Simulation summary

With hybrid DFT (HSE06), we obtain for 15R-SiC (No. 160) (-0.8% uniaxial strain along [11-20]) a computed band gap of 2.78 eV. Experimentally, unstrained SiC (15R, R3m) has a band gap of 2.99 eV (indirect, exciton gap).
With DFT (r2SCAN), we obtain for Pt₈Ni₂ZnHg (No. 139) a magnetic moment of 0.29 μB per atom.
With DFT-LDA, we obtain for CdAlSbSe (No. 160) an electron effective mass of 0.07 electron masses.
With SCAN+rVV10, we obtain for InGeGaTe₃ (No. 107) (+2% biaxial strain in the (100) plane) a volume of 28.0 Å³ per atom.
With DFT (PBEsol), we obtain for Be3N2 (P63/mmc) a lowest optical phonon at the zone centre (negative if imaginary) of 240.0 cm⁻¹, a mean electronic relative permittivity of 4.856, a long-wavelength refractive index (mean over directions) of 2.204 and a birefringence (extraordinary less ordinary index) of 0.210.
With DFT (PBEsol), we obtain for YWB₄ (No. 191) (remark: without LO-TO splitting) a highest zone-center phonon of 757 cm⁻¹.
With DFT (r2SCAN), we obtain for RbCoSe₂ (No. 119) a density of states within about 0.2 eV of the Fermi level of 0.841 states/eV per atom.
Calculations on SeO₂ (No. 26) (+2% uniaxial strain along [010]) with r²SCAN+D3(BJ) yield a computed band gap of 4.19 eV.
Calculations on CdSnO₃ (No. 161) with r²SCAN+rVV10 yield an electron effective mass of 0.19 electron masses.
Calculations on CsBrI₂ (No. 166) with DFT (PBEsol) yield a bulk modulus of 9 GPa.
With PET-OMat-S (machine-learned potential), we obtain for Ag₂CdTiTe₄ (No. 121) a formation energy of -0.34 eV per atom.
Calculations on CdMgAsO₄F (No. 15) with SevenNet-l3i5 (machine-learned potential) yield a lowest optical phonon at the zone centre (negative if imaginary) of 12.97 cm⁻¹.
Calculations on ordered Hf₀.₅Zr₀.₅O₂ (No. 31) with DFT (r2SCAN) yield a static dielectric constant of 27.1. In experiments on Hf0.5Zr0.5O2 (alloy, Pca21), the static permittivity is 36 (10 nm film, 1 kHz, zero bias, oxygen-rich (10 s ozone dose), ferroelectric, small-signal capacitance).
Calculations on Zr₂Zn₃In (No. 25) with hybrid DFT (HSE06) yield a lowest optical phonon at the zone centre (negative if imaginary) of 70.02 cm⁻¹.
With PET-MAD-S 1.6 (machine-learned potential), we obtain for In3Ga2AlN6 (P3m1) a lowest optical phonon at the zone centre (negative if imaginary) of 55.42 cm⁻¹, a mean lattice thermal conductivity at 300 K of 50.91 W/(m K), a lattice thermal conductivity across the c axis at 300 K of 62.79 W/(m K), a lattice thermal conductivity along the c axis at 300 K of 27.15 W/(m K) and a mean lattice thermal conductivity at 300 K with a single isotope of each element of 52.57 W/(m K).
With rVV10, we obtain for ICl (No. 63) (remark: doubtful: it relaxed to a cell whose proportions differ from the given one's by over 8%) a computed smallest direct gap of 1.147 eV.
Calculations on Ta4TeSe7 (P3m1) with optB86b-vdW (remark: doubtful: it includes the strain energy of another functional's geometry) yield an energy of mixing from TaSe2 and TaTe2 in the P-3m1 structure of 5.322 meV/atom.
Calculations on Fe₃Pt₃Sb₂As (No. 174) with r²SCAN+rVV10 yield a magnetic moment of 0.94 μB per atom.
Calculations on AgCuAl2 (Pmm2) (on the lattice of AgCuZn2) with DFT (r2SCAN) yield an electron-phonon coupling constant λ of 0.218 and an electrons' mean free path at 300 K of 22.77 nm.
With DFT (r2SCAN), we obtain for Ca₃W₂P₆ (No. 139) a volume of 22.5 Å³ per atom.
Calculations on V₃W₅ (No. 229) (-0.75% biaxial strain in the (110) plane) with hybrid DFT (HSE06) yield a density of states within about 0.2 eV of the Fermi level of 0.498 states/eV per atom, an energy relative to the unstrained cell of 0.960 meV/atom and a mean in-plane stress, positive in tension of -1.783 GPa.
Calculations on Cs₂RbWF₆ (No. 225) with DFT (PBEsol) yield a density of states within about 0.2 eV of the Fermi level of 1.611 states/eV per atom.
Calculations on ordered Ta₀.₅Nb₀.₅Ni (No. 123) with DFT (PBEsol) yield an elastic Debye temperature of 299.5 K.
With AM05, we obtain for Ta2NiIrPt2Zn2 (C222) a volume of 14.4 Å³ per atom.